compound & space group & case & theory & remark & result \\
\hline
Ru_2 cluster on the clean α-Al₂O₃(0001) surface & - & lowest-energy structure found, unreacted with the surface & HSE06+D3(BJ)//r2SCAN+rVV10 & the same calculation in r2SCAN+rVV10 missed its lab check; the flat form isn't level & cluster binding energy per atom vs. separated adatoms on the surface (positive = bound) 0.95 eV; detachment energy of one atom to an isolated adatom 1.90 eV; per-atom atomization energy of the supported cluster, to free atoms and the bare surface 2.60 eV \\
gas-phase reaction Ta2Cl10 → 2 TaCl5 & - & - & rev-vdW-DF2//PBE0-D3(BJ) & not checked against measurements & ΔH_298 of dissociation 45.0 kJ mol⁻¹ \\
α-cristobalite SiO₂(101) surface with 4.9 single silanol groups per nm² & - & Sn atom (in C6H20HfN3O3Sn; bonded to 3 O and N, and to 2 O of the surface) of the adsorbed product of the step Sn-O-H* + Hf(NMe2)4 → Sn-O-Hf(NMe2)3* + HNMe2 (earlier: SnCl4 binds at O-H and loses Cl as HCl, then H2O replaces the grafted group's Cl with OH, releasing HCl (three times)), areal coverage of 0.61 per square nanometer & PBEsol ΔSCF on r2SCAN+rVV10 geometries & not checked against measurements; the product may have lower forms; less sure, as electrons probably drifted into a level that the hole pulls down & ΔEB(Sn 3d5/2) relative to Sn bound to 4 Cl in SnCl₄(g) -2.15 eV \\
Mg-doped wurtzite ZnO with Mg on 50% of cation sites & - & film orientation (0001), +3% biaxial strain, single quasi-random Zn₂₄Mg₂₄O₄₈ supercell, mono-domain & r2SCAN+rVV10 & not checked against measurements & piezoelectric tensor component e33 2.62 C/m2; piezoelectric tensor component e31 -0.64 C/m2; piezoelectric tensor component e15 -0.31 C/m2; e31,f -4.29 C/m2 \\
gas-phase dissociative electron attachment e⁻ + MoCpBr2 → MoCpBr⁻ + Br & - & - & PBE0-D3(BJ)//ωB97X-D3(BJ) & not checked against measurements & thermochemical threshold at 0 K 2.59 eV \\
the aqueous cleavage of the Si-O bond of Si(OH)3-OSiH3 (a cluster model of SiO2) by water (helped by H3PO4) & - & 3 further explicit waters, etchant at 1 mol/L, associative path & DLPNO-CCSD(T)/CBS//B3LYP-D4 plus ωB97M-V/SMD solvation & this method missed its lab check; the change with temperature is unreliable & log10 of the pseudo-first-order Eyring rate constant per bond in s⁻¹ at 80 °C and 1 mol/L etchant -3.1; log10 of the pseudo-first-order Eyring rate constant per bond in s⁻¹ at 160 °C and 1 mol/L etchant -2.3 \\
amorphous 5:1:3 indium-gallium-zinc oxide & - & O atom (bonded to 1 In and 3 Zn at 1.96 to 2.20 Å), non-defective cell, melt-quench realization 4 & r²SCAN & such values missed their lab check; a learned potential made the glass; the sign means little, as η is near 1 & C_Q(¹⁷O) -2.16 MHz; asymmetry parameter of the nuclear quadrupole interaction 1 \\
zinc-blende ZnS(110), with one H2S for each top Zn, a third of them split into SH and H & - & reaction S-H* + SiMe3(NMe2) → S-SiMe3* + HNMe2 (first ligand exchange), 1.22 nm² simulation cell & r2SCAN+rVV10 & not checked against measurements; the reference surface relaxed to a lower form & pre-reaction adsorption energy, negative when bound -0.44 eV; reaction energy after desorption of the gaseous product, relative to the separated reactants 1.31 eV; ΔE_rxn from the separated reactants to the separated products, at the most favourable site found -0.45 eV; reaction energy from separated reactants to adsorbed products, before desorption 0.87 eV; energy cost of desorbing the gaseous product from the surface 0.44 eV \\
bare (010) surface of NiSi (space group Pnma, b < a and b < c) & - & Cl atom (bonded to Si of the surface) of reacted SiCl4 (split into Cl3Si (on Ni and Si) and Cl (on Si)), areal coverage of 0.89 per square nanometer & r2SCAN on r2SCAN+rVV10 geometries & the thin slab distorts; the surface is metastable, as it has a lower form; other products may be lower & net Bader charge of the chlorine atom in the ground state -0.76 e; QTAIM charge of Cl in the presence of the core hole, including the hole's charge -0.08 e; screening electrons gained by the adsorbate with the core hole (Bader count, which overstates charge transfer) 0.40 \\
the reaction AlH2(EtCp)* → AlH2* + (EtCp)* on Al-terminated RuAl(100) & - & - & rev-vdW-DF2 & this method puts whole depositions too far uphill & ΔE_rxn (species adsorbed separately) 0.19 eV \\
additional H atom in a-Pd₇₈Cu₆Si₁₆ & - & before zero-point correction, for one supercell, atom in its lowest-energy position 1.81 Å, 1.81 Å, 1.87 Å and 1.87 Å from four nearby Pd atoms & PBEsol on rescaled r2SCAN geometries & the same calculation in r2SCAN missed its lab check on diffusion barriers; a learned potential made the glass & solution energy per atom at the most stable site relative to H₂ gas -0.41 eV \\
the gas-phase dissociative ionization e⁻ + SiMe2(OMe)2 → SiMe2(OMe) + OCH3⁺ (rearranged) + 2 e⁻ & - & - & ωB97M-V//ωB97X-D3(BJ) & not checked against measurements & thermochemical threshold at 0 K 12.40 eV \\
reaction CH* → C* + H* on Si-terminated ZrSi2(021) (axes c < a < b) & - & - & harmonic transition-state theory on r2SCAN+rVV10//rev-vdW-DF2 & the same calculation in rev-vdW-DF2 missed its lab check on barriers & lg(k_fwd/s⁻¹) at 200 °C -4.1; lg(k_fwd/s⁻¹) at 300 °C -1.1; lg(k_fwd/s⁻¹) at 400 °C 1.0; base-10 logarithm of the per-site reverse rate constant in s⁻¹ at 300 °C and unit coverages -1.2 \\
molecular O₂ trapped interstitially in an amorphous In/Ga/Zn oxide, In:Ga:Zn = 2:1:1 & - & at a site beside a void where it rests at charge 0 as a triplet O2 molecule, with O bonded to no metal, and O bonded to Zn at 2.38 Å, In at 2.63 Å, Fermi level at the conduction band minimum, against O2 gas & HSE06 & a learned potential made the glass; not checked against measurements, and a related check on crystals missed; without dispersion; one site in one model & formation energy of the defect in the 0 charge state 1.30 eV; formation energy of the defect in the -1 charge state 0.72 eV; formation energy of the defect in the -2 charge state -0.10 eV \\
cyclo[CCHCHCHCHCH] adsorbate on the Si-terminated (112) facet of tetragonal WSi₂ & - & - & rev-vdW-DF2 & - & shortest C–Si bond length between adsorbate and surface 1.89 Å; largest C-C bond length inside the adsorbate 1.41 Å \\
the reaction RuH(PF2)2(PF3)2* → Ru(PF2)2(PF3)2* + H* on Ru(0001) & - & - & rev-vdW-DF2 & this method missed its lab check; a bond is so stretched that an adsorbate may be little more than its pieces & forward activation barrier from the adsorbed reactant 0.00 eV \\
(110) surface of molybdenum with a 2×1 superstructure of oxygen in threefold hollows at half-monolayer coverage & - & surface Mo atom (bonded to O and 10 Mo, and to C of the adsorbate; 1.1 Å below the adsorbate-free surface's top heavy atom) beside intact adsorbed benzaldehyde, areal coverage of 0.89 per square nanometer & PBEsol ΔSCF on r2SCAN+rVV10 geometries & its lab check passed, but had no case like this & BE(Mo 3d5/2) relative to the Fermi edge with single-line experimental calibration 227.82 eV; Mo 3d5/2 binding energy shift relative to the substrate peak -0.07 eV \\
gaseous ZrCp(OH)3⁺ & - & doublet, cation of: (cyclopentadienyl)trihydroxozirconium & ωB97X-D3(BJ) & - & O-Zr-O bond angle (min.) 108 °; largest oxygen–zirconium–oxygen bond angle 112 ° \\
pristine W(110) & - & tricarbonyl(trimethylenemethane)ruthenium adsorbed on a full inhibitor layer of aniline (bound by aniline → C6H6N* + ½ H2; 2.0 per nm²), less one molecule per cell,, 1.48 nm² periodic slab model & r2SCAN+rVV10 & the adsorbed molecule has taken so much charge that it has all but reacted & d_min(Ru_molecule–W_surface) 2.75 Å; d_min(C_molecule–W_surface) 2.10 Å; Ru height of the precursor above the pristine layer's top heavy atom -0.2 Å; net Bader charge on the adsorbed molecule -3.14 e \\
monoclinic HfO₂ & - & H interstitial defect adjacent to a N interstitial defect, total magnetic moment 1 μB for q = +1 and 0 μB for q = 0, metastable configuration at q = 0 & HISS & one charge is never the lowest (negative U); such values missed their lab check & E_rel (q = +1, from the q = 0 geometry) 1.54 eV; Huang-Rhys parameter for charge state +1, from the relaxed geometry of charge state 0 39; ħΩ (charge +1, +1/0 configuration coordinate) 35 meV; E_rel (q = 0, from the q = +1 geometry) 1.62 eV; Huang-Rhys parameter for charge state 0, from the relaxed geometry of charge state +1 40; ħΩ (charge 0, +1/0 configuration coordinate) 37 meV \\
amorphous 2:1:3 indium-gallium-zinc oxide & - & O atom (bonded to 2 In, 1 Ga and 1 Zn; 2.63 Å from the defect) at interstitial H (charge -1; as H on metal; nearest metals Zn at 1.6 Å, Zn at 1.9 Å, Zn at 2.8 Å, Zn at 3.0 Å and In at 3.1 Å) & HSE06 on r2SCAN geometries & such values missed their lab check; a learned potential made the glass; the structure isn't a minimum in HSE06; usually not the lowest form at this charge & C_Q(¹⁷O) 3.16 MHz \\
clean amorphous InGaZnO₄ surface & - & surface Zn atom (bonded to 3 O, and to O of the adsorbate; 1.7 Å below the adsorbate-free surface's top heavy atom) beside intact adsorbed HCOOH, areal coverage of 0.86 per square nanometer & r2SCAN+rVV10 & one small patch, and a learned potential made the glass; at best metastable, as a reacted form is lower & smallest bond length d(Zn–O) 1.93 Å; d_max(Zn–O) 1.98 Å; r(Zn_surf–O_ads) 2.01 Å \\
B3-type ZnO with Sr at 25% cation-site occupancy & - & fully relaxed, single Zn₃₆Sr₁₂O₄₈ SQS & r²SCAN & not checked against measurements & ΔE vs. wurtzite (B4) 48.7 meV per formula unit \\
bare β-Si3N4(0001) & - & etch step SF4(g) → 3 F (each on 1 Si) + SF (on 1 N), with the surface's Si-N parted (SF4 breaking its S-F bond), 1.50 nm² cell & r2SCAN+rVV10 & not checked against measurements; no saddle was found; the surface is metastable, as it has a lower form & energy barrier measured from the path's initial state 0.00 eV \\
bare TiN(100) & - & MoOCl4 adsorbed, 1.16 nm² cell & RPBE//r2SCAN+rVV10 & not checked against measurements; the adsorbed molecule has a nearly broken bond & molecular E_ads, negative for exothermic adsorption -3.34 eV \\
the Σ3 (441)/(225)[1-10] asymmetric tilt grain boundary in bcc Ta & - & - & r²SCAN & not checked against measurements; a lower structure may exist; may depend on the cell's size & reversible work of separation into plain, relaxed crystal faces 4.48 J/m^2 \\
amorphous 1:1:2 indium-gallium-zinc oxide & - & O atom (neighbours Ga at 1.91 Å (which has 4 O), Zn at 2.00 Å (4 O), Zn at 2.03 Å (4 O), In at 2.27 Å (4 O); 2.77 Å from the defect) at an O vacancy (charge +1; the missing O was bonded to 1 In and 2 Zn; nearest metals Zn at 2.0 Å, Zn at 2.3 Å, In at 2.3 Å, Ga at 3.3 Å and Ga at 3.5 Å) & r²SCAN & not checked against measurements; a learned potential made the glass; it may ionize in a larger cell; this form is never the stable one in HSE06 & ¹⁷O Fermi contact term -110 MHz; smallest-magnitude principal component of the oxygen-17 hyperfine interaction -103 MHz; principal value of A(¹⁷O) with the second-largest magnitude -104 MHz; largest-magnitude principal value of the ¹⁷O hyperfine tensor -122 MHz \\
diamond cubic Si & Fd-3m & Pt on Si's site next to interstitial O, charge +1, spin 1/2, about Cs symmetry, nucleus: Si with 4 Si at 2.35 to 2.37 Å, 4.01 Å from the atom with the most spin, mean of 2 alike & HSE06 & probably depends on the cell's size; the isotropic part lacks core polarization & isotropic hyperfine interaction with the ²⁹Si nucleus -12.4 MHz; anisotropic ²⁹Si hyperfine constant b (A∥ = a + 2b) -4.21 MHz \\
rutile SnO₂ & P4₂/mnm & missing Sn atom, charge -3, spin 1/2, about C1 symmetry, nucleus: O with 3 Sn at 2.07 to 2.08 Å, 2.61 Å from the atom with the most spin & r2SCAN on HSE06 geometries & in a test radical the isotropic part was over 25% off the all-electron value & isotropic hyperfine parameter a for ¹⁷O -16.6 MHz; uniaxial hyperfine constant b of the oxygen-17 nucleus (A∥ = a + 2b) -15.5 MHz \\
Ge DB with Ge_2O backbonding near the Al₂O₃/Ge(001) interface & - & 0.3 Å into the Ge from interface 2, the lower (001) face of Ge against Al2O3, total charge 0, reaction: Ge• + HF → Ge-F + H & HISS & one path at one site in one model; the released atom ends up bonded, not free; the start is hardly a minimum; not checked against measurements & forward barrier height 0.02 eV; energy of reaction (final minus initial state) -0.20 eV \\
PtI3 & C2/c & - & RPBE//rev-vdW-DF2 & not checked against measurements & E_form (from solid Pt and I₂ gas) -0.12 eV/atom \\
first transition state in the aqueous cleavage of the Ti-N bond of Ti(NH2)3-NHTi(NH2)3 (a cluster model of a nitrogen-rich nitride of Ti) by F⁻ & - & 3 further explicit waters, etchant at 1 mol/L, a path on which the metal first binds the new group; at this point: Ti-F forms & B3LYP-D4/C-PCM & - & r(Ti–N_leaving) 2.125 Å; imaginary frequency (absolute value) 70 cm-1; r(Ti–F, forming) 3.085 Å; ∠(forming bond, bond to LG) 96 ° \\